DFT results

| Compound | Space group | Theory | Maximum electronic contribution to the Pockels coefficient [pm/V] |
|---|---|---|---|
| hexagonal Sr(BF<sub>4</sub>)(PF<sub>6</sub>) | P-62m | r2SCAN meta-GGA | 0.01 |
| Sc3TaO7 | C2221 | r2SCAN meta-GGA | 0.04 |
| tetragonal perovskite potassium niobate | - | r2SCAN meta-GGA | 3.18 |
| tetragonal Ag<sub>2</sub>AlAsSe<sub>4</sub> | I-4 | r2SCAN and r2SCAN+rVV10 | 3.18 |
| orthorhombic BaAl<sub>2</sub>Si<sub>3</sub>O<sub>4</sub>N<sub>4</sub> | Cmc2<sub>1</sub> | r2SCAN meta-GGA | 0.42 |
| orthorhombic calcium gallate | Ama2 | r2SCAN meta-GGA | 0.54 |